Crystal & Symmetry & Case & Functional & Remark & ε_s & observed \\
\hline
MgAs2 & I4122 & - & PBEsol & doubtful & 16 & - \\
KTlI2 & R3m & [11-20] axis strained uniaxially by +3% & PBEsol & - & 10 & - \\
Li2HgCl3I & P1 & - & PBEsol & - & 7 & - \\
Mg3Zn3S2Se2Te2 & P1 & - & r²SCAN & - & 8 & - \\
Hf3TiRh4Bi4 & P-43m & - & PBEsol & doubtful & 28 & - \\
ScBiO3 & C2/m & - & PBEsol & - & 27 & - \\
BaSr2Zn3O6 & C2 & at a pressure of 3 GPa & PBEsol & - & 13 & - \\
MgCdZn2S4 & Amm2 & - & r²SCAN & - & 8 & - \\
wolframite-type InVO4 & P2/c & -1.5% biaxial strain in the (001) plane & r²SCAN & - & 32 & - \\
OsP4 & C2221 & - & PBEsol & doubtful & 23 & - \\
SrO2 & Cmcm & -3% uniaxial strain along [100] & PBEsol & - & 7 & - \\
Cs2PtI2Br2 & Pmm2 & - & PBEsol & - & 6 & - \\
ordered Na0.5Rb0.5O & Imm2 & - & PBEsol & - & 6 & - \\
CsRbLi2Zn2O4 & C222 & +2% uniaxial strain along [001] & r²SCAN & - & 14 & - \\
Mg3Zn3S2TeSe3 & Cm & - & r²SCAN & - & 8 & - \\
anticotunnite Li2O & - & [010] axis strained uniaxially by -0.5% & PBEsol & - & 14 & unstrained Li2O (Fm-3m): static permittivity 8.1 (single crystal, 298 K) \\
K2MgH3F & Immm & +1% biaxial strain in the (001) plane & r²SCAN & - & 7 & - \\
NaLiGa2Te4 & I-4 & - & PBEsol & - & 10 & - \\
BaTiN2 & P4/nmm & - & PBEsol & doubtful & 36 & - \\
CdZn3SeTeS2 & Pmm2 & - & r²SCAN & doubtful & 10 & - \\
LaLuO3 & P63/mmc & - & PBEsol & - & 19 & LaLuO3 (perovskite, Pnma): static permittivity 22 (single crystal) \\
Li2BeZnSb2 & P-4m2 & - & PBEsol & doubtful & 17 & - \\
CaCdSi2N4 & I-4 & using the CaZnSi2N4 cell parameters & PBEsol & - & 11 & - \\
BiSbIn2O6 & Pmn21 & - & PBEsol & - & 52 & - \\